| compound | space group | case | method | remark | core-level Cu 2p binding-energy shift (relative to Cu on Hf's site at charge -3) [eV] |
|---|---|---|---|---|---|
| monoclinic HfO2 | P21/c | Mg on Hf's site next to interstitial Cu, charge -1, atom: Cu with 5 O at 2.04 to 2.16 Å, 1 Mg at 2.41 Å and 1 Hf at 2.70 Å, part of the defect | PBEsol ΔSCF on r2SCAN geometries | such values missed their lab check, which had only other elements | 1.80 |